First-principles data

## YAl5N6 (P-3m1), P = 4 GPa
GW (G₀W₀@PBE) results
calculated minimum vertical band gap: 2.080 eV

## Ta2NbSi6 (C222), -1% biaxial strain parallel to (001)
SevenNet-l3i5 (machine-learned potential) results
atomic volume: 14.5 Å³ per atom

## Ta2ZnSn (Pmmm), -0.8% biaxial strain parallel to (001)
PBE results
atomic volume: 18.0 Å³ per atom

## CaY6Li (P-6m2)
PET-OMAD-S (machine-learned potential) results
G_VRH: 15.13 GPa
E_Hill: 38.89 GPa
elastic stiffness constant C11: 51.36 GPa
elastic stiffness constant C12: 22.31 GPa
elastic stiffness constant C13: 16.47 GPa
elastic stiffness constant C33: 58.49 GPa